{"compound": "Bi₂PoSe₂", "space_group": "R3m", "method": "r²SCAN+rVV10", "electron mass (in the ab plane) [m_e]": 0.15, "electron mass (along c) [m_e]": 0.26}